Task: estimate the AM05 result for a (100)-oriented surface of O4 Ti1 W1 (space group I-4m2) (t<sub>film</sub> = 7.8 Å).
Answer: electronic density of states near the Fermi level (within about 0.2 eV) 0.144 states/eV per atom

Q: What does LDA (VWN) give for a two-dimensional crystal of Cl1 Y1 (space group R-3m) (N = 2 layers)?
A: The electronic density of states near the Fermi level (within about 0.2 eV) is 1.558 states/eV per atom.

Task: estimate the DFT (PBEsol) result for a (010)-oriented surface of Nb1 W1 (space group Cmmm) (t<sub>film</sub> = 6.8 Å).
Answer: electronic density of states near the Fermi level (within about 0.2 eV) 1.078 states/eV per atom

Task: estimate the r2SCAN meta-GGA result for a (001)-oriented surface of FeB-type LaSi (t<sub>film</sub> = 11.9 Å).
Answer: electronic density of states near the Fermi level (within about 0.2 eV) 0.795 states/eV per atom

Task: estimate the r2SCAN meta-GGA result for the (11-20) surface of TiMoN (space group P3m1) (6.0 Å film).
Answer: electronic density of states near the Fermi level (within about 0.2 eV) 0.542 states/eV per atom

Task: estimate the DFT (PBEsol) result for N2 Nb1 Ti1 (space group I4<sub>1</sub>/amd).
Answer: electronic density of states near the Fermi level (within about 0.2 eV) 0.451 states/eV per atom

Q: What does DFT (PBE) give for a (001)-oriented surface of rutile MoO<sub>2</sub> (space group P4<sub>2</sub>/mnm) (t<sub>film</sub> = 8.0 Å)?
A: The electronic density of states near the Fermi level (within about 0.2 eV) is 0.585 states/eV per atom.

Task: estimate the DFT (PBEsol) result for a (11-20)-oriented surface of Mo1 P2 Zr1 (space group P-6m2) (t<sub>film</sub> = 8.2 Å).
Answer: electronic density of states near the Fermi level (within about 0.2 eV) 0.660 states/eV per atom